Computed values

1. SrMgCr₂O₈ [I4̄m2]: PET-OMAD-S (machine-learned potential) lowest optical phonon at the zone centre (negative if imaginary) -109.2 cm⁻¹
2. Mn₆BSi₂ [P6̄2m], no spin: r2SCAN-L volume 10.3 Å³/atom
3. BaSrAl₂F₁₀ [C2]: LDA (remark: doubtful) hole mass (harmonic mean over directions) 6.512 m_e
4. Mn3Fe3PtNi [P4mm]: N12 (remark: doubtful) volume 11.1 Å³/atom
5. Ni6CuAu [P2/m]: PBEsol+SOC calculated band gap 0.00 eV
6. Na₂Ba₂UO₂S₄ [P1̄], +4.5% biaxial strain in the (001) plane: HSE06 calculated smallest direct gap 2.695 eV
7. InSCl [R3m]: r2SCAN+D3(BJ) volume 27.5 Å³/atom
8. HfFe2Al [Pm-3m]: PET-OMat-S (machine-learned potential) transverse speed of sound in a polycrystal 2.928 km/s, elastic Debye temperature 405.6 K
9. Zr₄Se₂TeS₅ [Cm]: r2SCAN+rVV10 shear modulus (Hill average) 22.30 GPa, Young's modulus (Hill average) 54.38 GPa, Poisson's ratio (Hill average) 0.220
10. Li₂UO₄ [Cmmm]: GGA-PBEsol (remark: doubtful) mean electron effective mass 8.13 m_e
11. CoNi2Cu3Sn6 [P3m1]: MACE-MPA-0 (machine-learned potential) volume 18.3 Å³/atom
12. MgAu₂F₈ [I422]: r²SCAN onset of strong absorption (10 per μm) 4.348 eV, reflectance at 589 nm 9.301 %, refractive index at 589 nm 1.878, extinction coefficient at 589 nm 0.002, refractive index at 193 nm 1.220, extinction coefficient at 193 nm 1.029
13. CoPt₇ [Fm3̄m]: GGA-PBEsol lowest optical phonon at the zone centre (negative if imaginary) 76.61 cm⁻¹
14. TiCo4Ir3 [I4/mmm], at 9 GPa: PBEsol+DMFT largest lasting moment of a d shell in the paramagnet 0.967 μB, largest instantaneous moment of a d shell 1.655 μB, mass enhancement of the quasiparticles 2.446
15. CoIrAl₂ [I4/mmm], on the lattice of CoNiAl2: revTPSS density of states within about 0.2 eV of the Fermi level 0.353 states/eV per atom
16. W₂Ta₂C₃ [C2/m]: HSE03 volume 11.7 Å³/atom